First-principles data

Ag2ScPd2 (C2/m) by PBEsol → average of the 14 shortest interatomic distances from the Ag site 2.997 Å